Computed values

crystal, space group, system, functional, remark, energy relative to the ordered Amm2 structure [meV/atom]
SrBaZr2O6, P4/mmm, -, r2SCAN+rVV10, doubtful: it includes the strain energy of another functional's geometry, 1.723
ordered In1.5Al0.5PN, #46, -, PBE, -, -40.61
ordered Ta0.5Nb0.5B, #11, "P21/m chemical order, 40% hetero-pairs", PBE, doubtful: it includes the strain energy of another functional's geometry, -0.520
HfZr3O8, P-42m, -, PBEsol, doubtful: it includes the strain energy of another functional's geometry, 0.263
Al3Ni3YZr2, #44, -, LDA, doubtful: it includes the strain energy of another functional's geometry, 1.220
Ga4NPAs2, Amm2, Imm2 order with 50% unlike pairs, PBEsol, -, 0.000
WMoS3O, Imma, -, TPSS, doubtful: it includes the strain energy of another functional's geometry, 62.20
KLaO6Ti2, #123, -, PBE, -, 21.16